DFT results

compound	symmetry	system	theory	remark	result
Cs2OsO2F4	C2/m	-	r2SCAN meta-GGA	-	shortest distance from O to its first shell of neighbours 1.737 Å; longest distance from O to its first shell of neighbours 1.737 Å
SrLaO4	Cm	+0.75% biaxial strain parallel to (100)	r2SCAN meta-GGA	doubtful: two programs disagree under PBEsol	shortest distance from O to its first shell of neighbours 1.368 Å